First-principles data

Calculations on InAlN2 (Pna2_1) with r2SCAN yield a mass-specific heat capacity at room temperature of 0.410 kJ/(kg K).